| Formula | Symmetry | System | Functional | Remark | Result |
|---|---|---|---|---|---|
| Al2Ga6N5P3 | Pm | C_P defect (site 1 of 3), substitution level 1/6 | WC | doubtful: it includes the strain energy of another functional's geometry | substitution energy E_sub 1.43 eV |
| ZrS | P4/nmm | Au_Zr defect, substitution level 1/16 | GFN1-xTB (tight binding) | doubtful: it relaxed to a cell whose proportions differ from the given one's by over 8% | density of states within about 0.4 eV of the Fermi energy 3.205 states/eV per atom |